Calculated properties

| formula | case | method | remark | change in the same atom's Si 2p binding energy on introducing the defect [eV] |
|---|---|---|---|---|
| model structure 2 for the SiO$_{2}$-on-Si(001) system | Si atom (bonded to 4 Si at 2.35 to 2.51 Å; 4.2 Å from the defect's centre; 6.7 Å into the Si from the interface) at interstitial H (charge -1; 9.1 Å into the Si from the interface) in a stack | r²SCAN ΔSCF on HSE06 geometries | atoms' shifts narrowly missed their lab check; one small model of the interface; the frozen core made Si's shifts 12% too large in test molecules | -0.71 |